compound, space group, case, method, remark, result
nickel monoaluminide, Pm-3m, "random distribution of Si on the Al sublattice, 6.1 per 100 lattice sites, or 12% of the Al sites, atoms at rest, averaged over directions", LDA + Kubo-Greenwood on PBEsol geometries, -, residual resistivity 3.5 μΩ cm; residual resistivity per defect concentration 0.57 μΩ cm per % of sites
the transition state of the gas-phase ligand exchange Ir(hfac)(CO)2 + Zn(C2H5)2 → Ir(C2H5)(CO)2 + Zn(C2H5)(hfac), -, singlet path; hfac: hexafluoroacetylacetonate, ωB97X-D3(BJ), -, Zn-O distance (forming bond) 2.93 Å; Zn-O Mayer bond order (forming bond) 0.00
"Ba,W co-doped antipolar orthorhombic Pbca HfO2 with 3.12% Ba and 3.12% W on the cation sites", -, "stress-free, one quasi-random Hf30BaWO64 cell", DFT (PBEsol), not checked against measurements, shortest edge of the pseudocubic cell 5.013 Å; middle edge of the pseudocubic cell 5.068 Å; longest edge of the pseudocubic cell 5.232 Å
an O vacancy with added 2 H near the interface of HfSiO4 on Si(001), -, "0.4 Å into the amorphous HfSiO4 from interface 1, the upper (001) face of Si against HfSiO4", HISS, one site in one model; the passivant doesn't stay bonded at the defect; its depth differs with its charge; the same calculation in HSE06 missed its lab check, transition level above valence band of Si (+2/0) 0.72 eV
hafnon (hafnium silicate), -, K_i defect, DFT (r2SCAN), this charge state isn't settled, Bader charge of the K atom (defect charge -3) 0.70 e
model 3 of SiO2 on polar 4H-SiC surfaces, -, "Si atom (bonded to 2 O at 1.64 to 1.67 Å, 1 C at 1.94 Å and 1 Si at 2.50 Å; 1.4 Å from the defect's centre; 1.3 Å into the amorphous SiO2 from the interface at the C face (000-1) of 4H-SiC) at an O vacancy (charge 0; 1.7 Å into the amorphous SiO2 from the interface at the C face (000-1) of 4H-SiC) in a stack", PBEsol ΔSCF on HSE06 geometries, atoms' shifts narrowly missed their lab check; one small model of the interface; the frozen core made Si's shifts 12% too large in test molecules, core-level Si 2p binding-energy shift (relative to the same atom without the defect) -0.66 eV; initial-state part of the Si 2p shift (relative to the same atom without the defect) -0.19 eV; final-state (screening) part of the Si 2p shift (relative to the same atom without the defect) -0.47 eV
"indium gallium oxide (amorphous, 1 In per 2 Ga)", -, "In atom (bonded to 5 O; to 6 O without the defect; 3.60 Å from the defect) at interstitial H (charge -1; as H on metal; nearest metals Ga at 1.7 Å, In at 1.9 Å, Ga at 3.1 Å, Ga at 3.2 Å and In at 3.2 Å)", LAK on r²SCAN geometries, "such values missed their lab check, which had only other elements; a learned potential made the glass; usually not the lowest form at this charge; includes a lasting rearrangement of the glass", quadrupole coupling C_Q of ¹¹⁵In 318 MHz
the gas-phase reaction AlMeCl2(thf) → AlMeCl2 + THF, -, thf: tetrahydrofuran, a collision-limit estimate on r²SCAN-D4//PBE0-D3(BJ), not checked against measurements, log10 of an upper bound on the high-pressure rate constant in s⁻¹ (200 °C) 4.7; log10 of an upper bound on the high-pressure rate constant in s⁻¹ (300 °C) 7.2; log10 of an upper bound on the high-pressure rate constant in s⁻¹ (400 °C) 9.0
adsorbate-free GaAs(110), -, "reaction CCl4(g) → CCl3* + Cl* (dissociative adsorption; CCl3 goes to the As atom and Cl to the Ga atom) at two top atoms that face each other across a trough (bare Ga and bare As), 1.35 nm² cell", RPBE//r²SCAN+rVV10, r2SCAN+rVV10 missed its lab check on barriers; its electronic state is in doubt; the path was followed in a higher electronic state, activation barrier (from the adsorbed state) 0.56 eV; transition-state energy (relative to the separated reactants) 0.84 eV; reverse barrier 1.12 eV; overall barrier (largest rise from any state to a later one) 0.84 eV
hydroxylated m-ZrO2(-111) at a bridging OH coverage of 4.5 nm⁻², -, "Zr atom (bonded to 3 N and 2 C, and to 2 O of the surface) of intact adsorbed ZrCp(NMe2)3, coverage 0.75 per nm²", PBEsol ΔSCF on r²SCAN+rVV10 geometries, "its lab check passed, but had no case like this; partly dissociated, with a bond stretched by over 18%; a bond of the surface opens; less sure for a transition metal in a compound", core-level Zr 3d5/2 binding-energy shift (relative to the substrate's own line) -0.41 eV
wurtzite aluminum nitride, -, "(C_N + Ca_Al) complex, charge +1, spin 1/2, about Cs symmetry, nucleus: Al with 3 N at 1.87 Å and 1 C at 1.97 Å, 3.3 Å from the atom with the most spin", PBEsol on HSE06 geometries, this charge is never the stable one; the isotropic part lacks core polarization, isotropic ²⁷Al hyperfine coupling a 0.64 MHz; axial ²⁷Al hyperfine coupling b (A∥ = a + 2b) -0.08 MHz
gaseous SO2F2, -, name: sulfuryl fluoride, binary-encounter-Bethe (BEB) theory on G0W0 levels//ωB97X-D3(BJ), not checked against measurements, "electron-impact ionization rate coefficient (Maxwellian electrons, kT = 2 eV) 2e-17 m³/s; electron-impact ionization rate coefficient (Maxwellian electrons, kT = 3 eV) 3.2e-16 m³/s; electron-impact ionization rate coefficient (Maxwellian electrons, kT = 5 eV) 3.6e-15 m³/s; electron-impact ionization rate coefficient (Maxwellian electrons, kT = 10 eV) 2.9e-14 m³/s"
amorphous In-Ga oxide (In:Ga = 2:1), -, "Ga atom (bonded to 4 O; 3.97 Å from the defect) at an O vacancy holding one H (charge -1; as H on metal; the missing O was bonded to 4 In; nearest metals In at 2.0 Å, In at 2.2 Å, In at 2.4 Å, In at 2.6 Å and Ga at 3.4 Å)", HSE06 on r²SCAN geometries, "such values missed their lab check; a learned potential made the glass; it may ionize in a larger cell; metals trap two of the electrons, and in HSE06 such forms are almost never as stable as charge +1; includes a lasting rearrangement of the glass", quadrupole coupling C_Q of ⁷¹Ga -27.6 MHz
tantalum carbide, Fm-3m, "vacancy-mediated migration of Sn, on C's site, paired with a vacancy of C", optB86b-vdW on r²SCAN geometries, the same calculation in r2SCAN missed its lab check, activation energy of diffusion at a fixed vacancy concentration 3.06 eV
"In-Ga-Zn oxide (amorphous, 1:2:1 metal atomic ratio)", -, "O atom (bonded to 1 In and 2 Zn; to 1 In, 1 Ga and 2 Zn without the defect; 2.30 Å from the defect) at an O vacancy (charge +2; the missing O was bonded to 1 In, 1 Ga and 1 Zn; nearest metals In at 2.1 Å, Zn at 2.3 Å, Ga at 2.6 Å, Ga at 3.7 Å and Ga at 3.9 Å)", DFT (r2SCAN), "not checked against measurements; a learned potential made the glass; without the cell's charged background, about 0.2 eV higher per unit of positive charge; with the core hole its sign may differ", initial-state O 1s binding-energy shift (relative to its element's mean in the defect-free film) 0.02 eV; initial-state O 1s binding-energy shift (relative to the same atom without the defect) 0.34 eV
"Si dangling bond (backed by one Ge, one O and one Si) near the interface of HfO2/SiO2 on Si0.5Ge0.5(001) strained to Si", -, "0.4 Å into the Si0.5Ge0.5 from interface 4, the lower (001) face of Si0.5Ge0.5 against SiO2, total charge 0, reaction: Si-H + H′2 → Si-H′ + HH′", r²SCAN + harmonic transition-state theory, one path at one site in one model; only H's modes are counted; no tunnelling; the same calculation in HSE06 missed its lab check, "kinetic isotope effect on the forward rate, hydrogen over deuterium (at 125 °C) 2.2; kinetic isotope effect on the forward rate, hydrogen over deuterium (at 400 °C) 2.1"